Calculated properties

Task: estimate the DFT-r2SCAN result for oxygen vacancy near the interface of (0001)-oriented GaN with Al2SiO5 (3.0 Å into the amorphous Al2SiO5 from interface 1, the Ga face, (0001), of GaN against Al2SiO5, at a site bonded to 1 Al + 1 Si) (remark: one site in one model; shallow levels aren't counted; includes a wider rearrangement of the stack; a lower structure may be missing).
Answer: stable charge state at the VBM of GaN 2 e and stable defect charge state at EF = EC of GaN 0.00 e

Q: What does DFT-r2SCAN give for a Ga vacancy near the interface of SiO2 on the polar faces of GaN (0.6 Å into the GaN from interface 1, the Ga face, (0001), of GaN against SiO2, at a site bonded to 3 N + 1 O) (remark: one site in one model; shallow levels aren't counted; includes a wider rearrangement of the stack)?
A: The stable charge state at the VBM of GaN is 3 e and the stable defect charge state at EF = EC of GaN is -2 e.

Q: What does TASK give for a dangling bond on a Ga atom bonded to three N, with S added, near the interface of Si3N4 on the polar orientations of GaN (0.6 Å into the GaN from interface 1, the Ga face, (0001), of GaN against Si3N4) (remark: one site in one model; shallow levels aren't counted; a lower structure may be missing; the passivant also bonds to other atoms; its rebonding leaves an atom further out short of a bond)?
A: The stable charge state at the VBM of GaN is 2 e and the stable defect charge state at EF = EC of GaN is -1 e.

Q: What does HISS give for interstitial H near the HfO2/GaN(0001) interface (1.1 Å into the amorphous HfO2 from interface 1, the Ga face, (0001), of GaN against HfO2, bonded to 1 O at charge +1, bonded to 1 Ga + 1 Hf at charge -1) (remark: one site in one model; shallow levels aren't counted; its depth differs with its charge)?
A: The stable charge state at the VBM of GaN is 1 e and the stable defect charge state at EF = EC of GaN is -1 e.

Q: What does DFT-r2SCAN give for a Ga vacancy with 2 extra H atoms near the Al2O3/GaN(0001) interface (3.4 Å into the GaN from interface 1, the Ga face, (0001), of GaN against Al2O3) (remark: one site in one model; shallow levels aren't counted; includes a wider rearrangement of the stack)?
A: The stable charge state at the VBM of GaN is 3 e and the stable defect charge state at EF = EC of GaN is -1 e.

Task: estimate the DFT-HSE06 result for Si on Ga's site with added H near the interface of pseudomorphic Al0.25Ga0.75N on GaN(0001) (4.2 Å into the Al0.25Ga0.75N from interface 1, the Ga face, (0001), of GaN against Al0.25Ga0.75N) (remark: one site in one model; shallow levels aren't counted; the passivant doesn't stay bonded at the defect; its depth differs with its charge).
Answer: stable charge state at the VBM of GaN 2 e and stable defect charge state at EF = EC of GaN 0.00 e

Q: What does DFT-HSE06 give for a missing nitrogen atom near the interface of Al0.5Ga0.5N coherently grown on GaN(0001) (4.2 Å into the GaN from interface 1, the Ga face, (0001), of GaN against Al0.5Ga0.5N, at a site bonded to 4 Ga) (remark: one site in one model; shallow levels aren't counted)?
A: The stable charge state at the VBM of GaN is 3 e and the stable defect charge state at EF = EC of GaN is -1 e.